Computed values

With HISS, we obtain for B_i in monoclinic hafnium(IV) oxide (total magnetization (μB): 1 for q = -2, 0 for q = -3, metastable minimum for q = -2) (remark: one charge is never the lowest (negative U); the host also self-traps holes; such values missed their lab check) an emission bandwidth at 0 K for hole capture by a center of charge -3 of 0.48 eV.